Simulation summary

1. amorphous InGaZnO4, Ga atom (with a share of the trapped electrons; neighbours O at 1.96, 2.05 and 2.11 Å; nearest metal Zn at 2.54 Å; 3.35 Å from the defect) at an O vacancy (charge 0; the missing O was bonded to 2 Ga and 1 Zn; nearest metals Ga at 1.1 Å, Zn at 2.1 Å, Ga at 2.8 Å, Ga at 3.0 Å and Ga at 3.2 Å): r2SCAN (remark: such values missed their lab check; a learned potential made the glass) gallium-71 quadrupolar coupling C_Q -31.0 MHz, asymmetry parameter η of the electric field gradient tensor 0.53